Calculated properties

PBE predicts that CsCl-type BePd(110) has a work function of 4.98 eV.